First-principles data

- NbVFe (Amm2): r2SCAN DOS at EF 0.66 per eV per atom